Simulation summary

Formula, System, Functional, Remark, Result
α-cristobalite SiO₂(101) with a trimethylsiloxy grafting density of 2.4 nm⁻² and 2.4 OH groups per nm², "band of the Si-O stretch of O bonded to Hf and Si (mixed with the Hf-O stretch of O bonded to Hf and Si; one mode per cell) at the reacting site after the step O-H* + HfCl4 → O-HfCl3* + HCl, 1.6 nm² per periodic cell", DFT-PBEsol, not checked against measurements; one of several forms of this termination; the product may have lower forms, "infrared intensity (per cell, field normal to the surface) 240 km/mol"
β-Si₃N₄(0001) surface terminated with 6.0 NH₂ and 6.0 NH per nm², "band of the C-H stretch of CH3 bonded to N (mixed with the symmetric C-H stretch of CH3 bonded to N; the lower in wavenumber of 2 such; one mode per cell) at the reacting site before the step N-Hf(NH2)(NMe2)2* + NH3 → N-Hf(NH2)2(NMe2)* + HNMe2 (earlier: Hf(NMe2)4 binds at N-H and loses NMe2 as HNMe2, then NH3 replaces the grafted group's NMe2 with NH2, releasing HNMe2), 1.5 nm² per periodic cell", rev-vdW-DF2, not checked against measurements, "infrared intensity (per cell, field normal to the surface) 28 km/mol"
Si(100)-2×1 saturated with one OH and one H per dimer (OH groups aligned on one side of the row), "band of the bend of OH bonded to Si (mixed with the Si-O stretch of OH bonded to Si; motion of the slab's own bonds; one mode per cell) at the reacting site after the step O-H* + O-MoO2Cl* → (O)2MoO2* + HCl (earlier: MoO2Cl2 binds at O-H and loses Cl as HCl), 1.2 nm² per periodic cell", DFT-PBEsol, "not checked against measurements; the product may have lower forms; rough, from few k-points", "infrared intensity (per cell, summed over both in-plane directions) 84 km/mol"
amorphous InGaZnO4 with 6.9 OH per nm², "band of the bend of OH bonded to Ga and In (mixed with the bend of OH bonded to two Zn; the 3rd highest in wavenumber of 3 such; one mode per cell) at the reacting site before the step O-H* + O-AlMe2* → (O)2AlMe* + CH4 (earlier: AlMe3 monomer binds at O-H and loses Me as CH4), 1.2 nm² cell", DFT-PBEsol, "not checked against measurements; one small patch, and a learned potential made the glass", "infrared intensity (per cell, field normal to the surface) 0.1 km/mol"
aminated monoclinic HfO₂(001) covered with bridging NH₂ (3.8 per nm²) and bridging OH (3.8 per nm²), "band of the scissor of NH2 bonded to two Hf (2 modes per cell) at the reacting site before the step N-H* + MoO2Cl2 → N-MoO2Cl* + HCl, 1.1 nm² per periodic cell", rev-vdW-DF2, not checked against measurements, "infrared intensity (per cell, field normal to the surface) 41 km/mol"